At the r2SCAN meta-GGA level, a neutral vacancy on the Y sublattice (VY) (site 1 of 2) in In1 Te5 Y6 [C2/m, no. 12] (relative to the pure elements, supercell of 36 atoms) shows an energy of formation of 1.24 eV.

According to mBEEF, a neutral In-on-Rh antisite in RhAg2In [P4/mmm] (32-atom cell) has a density of states within about 0.4 eV of the Fermi energy of 0.362 states/eV per atom.

According to HSEsol, a two-dimensional (2D) nanosheet of B1 Se1 [P-3m1, no. 164] (1-layer-thick film) has a calculated minimum direct band gap of 4.296 eV.

At the DFT (PBEsol) level, a neutral Sb vacancy (next to 2 Ga and 2 In) in In2GaAlSb4 [P-4m2] (32-atom cell, from the pure elements) (remark: doubtful) shows an energy of formation of 2.13 eV.

At the DFT (PBEsol) level, neutral interstitial As (Asᵢ) in As5 In7 Sb2 [Immm, no. 71] (relative to the pure elements, supercell of 28 atoms) shows an energy of formation of 0.66 eV.

According to GAM, a neutral vacancy on the Ge sublattice (VGe) in Ge1 N1 Ti2 [R-3m, no. 166] (28 atoms/cell) has a density of states within about 0.4 eV of the Fermi energy of 0.684 states/eV per atom.

According to HSE06 hybrid DFT, a neutral C vacancy (site 7 of 8) in Hf5Ti3C8 [P1] (48-atom cell) has a density of states within about 0.4 eV of the Fermi energy of 0.128 states/eV per atom.

According to HISS, an As substitutional on Se (AsSe) (3-fold site) in Cd1 Rb1 Se2 Tl1 [C2/m, no. 12] (1 out of 12) has a calculated HOMO-LUMO energy gap ΔEHL of 1.116 eV, a total spin moment ms of the cell of 1 Bohr magnetons and a largest single-site spin moment (m_max) of 0.390 Bohr magnetons.